According to DFT-r2SCAN, HfNbTi2Si4 [Pmmm, no. 47] (at 5 GPa) has a DOS within ~0.2 eV of E_F of 0.493 states/eV per atom.
According to rVV10, CsCl-type LiHg [Pm-3m] (+1.5% uniaxial strain along [110]) has a DOS within ~0.2 eV of E_F of 0.329 states/eV per atom, an average v_F of 11.37 10⁵ m/s, a total energy per atom referenced to zero strain of 0.313 meV/atom and a stress along the uniaxial loading direction (positive for tension) of 0.261 GPa.